compound; space group; theory; VB1–VB2 splitting [eV]
La3CuSiSe7; P6_3, No. 173; r²SCAN+rVV10; 0.00
Rb4AuBrCl2; I4/mmm, No. 139; r²SCAN+rVV10; 1.00